First-principles data

PBEsol gives the (0 0 1) surface of anhydrite (CaSO4) (space group Cmcm) (3.5 Å thick film) a specific surface energy of 0.40 J/m².

PET-MAD-S 1.6+D3(BJ) (machine-learned potential) gives the (0 1 0) surface of GaB2N2As (space group Cm) (4.5 Å thick film) a specific surface energy of 0.79 J/m².